Simulation summary

At the r2SCAN+rVV10 shifted to the HSE06 gap level, RbLiPu₂Br₈ (P2/m) shows a static refractive index n(0) of 1.76, an electronic contribution to the dielectric constant of 3.10, a refractive index at 589 nm of 1.79, an optical birefringence (λ → ∞) of 0.080, a Δn(589 nm) of 0.088 and an Abbe's number of 34.
At the r²SCAN level, recoil-free γ-ray resonance absorption by antimony-121 in CuNi₂SbO₆ (P1) shows a δ(Sb) relative to InSb of 6.85 mm/s, a Sb quadrupole coupling constant of 1.54 mm/s, a Vzz(Sb) of -3.51 ×10²¹ V/m² and a η of the EFG at Sb of 0.65.
At the HSE level, SrZnTi2O6 (C2/c) shows a computed direct gap Eg^dir of 5.04 eV and a computed energy gap including spin-orbit interaction of 5.02 eV.
According to r2SCAN+U, Ag2NiFeF7 (Imma) has an average electron effective mass of 9.60 mₑ.